DFT results

## Y2Ac3Te3 (P63/mcm)
r²SCAN+rVV10 results
density: 7.95 g/cm³
energy above competing phases: 206 meV/atom
cohesive energy: 4.58 eV/atom
states at Fermi level: 0.52 per eV per atom

## LaPtGe (P-62m)
r2SCAN meta-GGA results
density: 10.11 g/cm³
energy above competing phases: 29 meV/atom
cohesive energy: 5.67 eV/atom
states at Fermi level: 0.37 per eV per atom

## MgWRu8 (Amm2)
r2SCAN meta-GGA results
density: 12.09 g/cm³
energy above competing phases: 150 meV/atom
cohesive energy: 5.93 eV/atom
states at Fermi level: 0.92 per eV per atom

## Li2PtO2 (C2/m)
r2SCAN meta-GGA results
density: 7.58 g/cm³
energy above competing phases: 103 meV/atom
cohesive energy: 4.30 eV/atom

## Cu2ZnPdO4 (C2/c)
r2SCAN meta-GGA results
density: 6.60 g/cm³
cohesive energy: 3.98 eV/atom

## PNH2Br3 (P1)
r2SCAN meta-GGA results
density: 2.90 g/cm³
energy above competing phases: 195 meV/atom
cohesive energy: 2.70 eV/atom

## CsLi2FeF6 (Immm)
r2SCAN meta-GGA results
density: 3.63 g/cm³
energy above competing phases: 45 meV/atom
cohesive energy: 4.30 eV/atom

## PbFe2O4 (Ama2)
r²SCAN+U results
density: 5.79 g/cm³
energy above competing phases: 36 meV/atom

## Zr5Nb3Cd2Al4 (Pm)
r2SCAN meta-GGA results
density: 6.63 g/cm³
energy above competing phases: 50 meV/atom
cohesive energy: 4.90 eV/atom
states at Fermi level: 0.49 per eV per atom

## GdNi3IrB (C222)
r2SCAN meta-GGA results
density: 11.28 g/cm³
energy above competing phases: -12 meV/atom
cohesive energy: 5.73 eV/atom
states at Fermi level: 0.60 per eV per atom

## Pb2LuTaO6 (I4)
r²SCAN+rVV10 results
density: 10.24 g/cm³
energy above competing phases: 20 meV/atom
cohesive energy: 6.26 eV/atom

## MnFeRe2O8 (P-1)
r²SCAN+U results
density: 7.49 g/cm³
energy above competing phases: 38 meV/atom